Calculated properties

RbBeSb in #139
functional: r2SCAN meta-GGA
density: 2.66 g/cm³
energy above competing phases: 274 meV/atom
cohesive energy: 2.48 eV/atom

BiGa3O6 in #33
functional: r2SCAN+rVV10
theoretical least direct gap: 3.35 eV

BiTiOsO6 in #146
functional: HSE06 hybrid DFT
largest atomic moment: 1.31 μB
magnetisation: 0.00 T
lead of parallel spins over the best other order: -69 meV per magnetic atom

Li2Mg2Ni2IrO8 in #35
functional: r2SCAN+U
formation energy: -1.78 eV per atom

Si2CO2 in #4
functional: r2SCAN+rVV10
energy above competing phases: 68 meV/atom

NbW3O8 in Pmmm
functional: r2SCAN+U
remark: the magnetic order is undecided
net magnetic moment: 0.58 μB per atom

ZnAl2SiN4 in #74
functional: r2SCAN meta-GGA
density: 3.94 g/cm³
energy above competing phases: 77 meV/atom
cohesive energy: 5.28 eV/atom

CoNb2N3 in #189
functional: r2SCAN meta-GGA
bulk modulus: 278 GPa